{"compound": "an O vacancy holding one H in amorphous Sn-Zn oxide (Sn:Zn = 2:1)", "system": "Fermi level at the conduction band minimum, against ½O2 and ½H2", "method": "DD-PBE0", "remark": "a learned potential made the glass; not checked against measurements", "standard deviation of the site-dependent formation energy for the charge state q = +1 [eV]": 0.39}